We ran a mean-field microkinetic model on rev-vdW-DF2 (worse than guessing on published processes) on NiSi2 by thermal atomic layer deposition, Ni(EtCp)2, SiH2I2 (AB sequence), on Si-terminated NiSi2(111) (doses: 10 Pa for 2 s then 100 Pa for 10 s, with 5 s purges) (remark: this model missed its lab check; growth from the precursor alone may be false; the model has no sink for the precursor's carbon, so any that stays limits growth; saturation is unsure, as dense layers rebuild the surface; unlimited, CVD-like growth from an endless supply of gas, off the film's composition) and found that its net growth per cycle (GPC) of Ni at 200 °C is 2.0 atoms/nm², its net growth per cycle (GPC) of Si at 200 °C is 0.00 atoms/nm², its net growth per cycle (GPC) of Ni at 400 °C is 750 atoms/nm² and its net growth per cycle (GPC) of Si at 400 °C is 0.42 atoms/nm².